Simulation summary

* ordered MoSe₁.₅Te₀.₅ [P3m1], indium at the molybdenum position (In_Mo) (next to 3 Se and 3 Te), 1 in every 8 substituted: r2SCAN+D3(BJ) (remark: doubtful: the moment doesn't fit the electron count, so bands are partly filled on this k-mesh) total spin magnetic moment of the cell 0.875 μ_B, maximum spin magnetic moment on a single atom 0.274 μ_B
* wurtzite SiC, phosphorus at the carbon position (P_C), 1 in every 24 substituted: GGA-PBEsol (remark: doubtful) total spin magnetic moment of the cell 0.332 μ_B, maximum spin magnetic moment on a single atom 0.004 μ_B
* ordered Zn₀.₅Cd₀.₅Te [P4̄m2], bismuth at the cadmium position (Bi_Cd), 25% Bi doping: GGA-PBE (remark: doubtful) total spin magnetic moment of the cell 0.372 μ_B, maximum spin magnetic moment on a single atom 0.079 μ_B
* ordered WS₁.₅Se₀.₅ [P3m1], neutral antisite tungsten on the selenium sublattice (W_Se), simulation box of 24 atoms: rev-vdW-DF2 total spin magnetic moment of the cell 2.001 μ_B, maximum spin magnetic moment on a single atom 1.235 μ_B
* MoSSe [P6̄m2], neutral antisite sulfur on the molybdenum sublattice (S_Mo) (next to 6 Se), simulation box of 24 atoms: DFT-LDA (remark: doubtful) total spin magnetic moment of the cell 0.376 μ_B, maximum spin magnetic moment on a single atom 0.061 μ_B
* YPaO4 [I41/amd], neutral Li interstitial, 24-atom cell: r2SCAN+rVV10 (remark: doubtful) total spin magnetic moment of the cell 0.989 μ_B
* SrTiO₃ [P4/mmm], vanadium at the titanium position, +1.5% equibiaxial strain parallel to (001), V doping level 25%: GGA-PBEsol total spin magnetic moment of the cell 0.934 μ_B, maximum spin magnetic moment on a single atom 0.523 μ_B
* HfSnO₄ [P3̄m1], phosphorus at the oxygen position (P_O) (next to 3 Sn), 1 in every 16 substituted: PBE+D3(BJ) total spin magnetic moment of the cell 1 μ_B, maximum spin magnetic moment on a single atom 0.282 μ_B
* ReO3-type WO₃, neutral hydrogen at an interstitial site (Hᵢ), simulation box of 32 atoms: DFT-LDA total spin magnetic moment of the cell 0.918 μ_B, maximum spin magnetic moment on a single atom 0.218 μ_B
* TiSi₂O₆ [C222], antimony at the silicon position (Sb_Si), 25% Sb doping: HSE (remark: doubtful) total spin magnetic moment of the cell 1 μ_B
* GeSSe, arsenic at the selenium position (As_Se) in a sheet, 1 in every 12 substituted: GGA-PBE (remark: doubtful) total spin magnetic moment of the cell 0.499 μ_B, maximum spin magnetic moment on a single atom 0.040 μ_B
* willemite-II Si₃N₄, neutral nitrogen vacancy (V_N), simulation box of 28 atoms: PW91 total spin magnetic moment of the cell 1 μ_B, maximum spin magnetic moment on a single atom 0.101 μ_B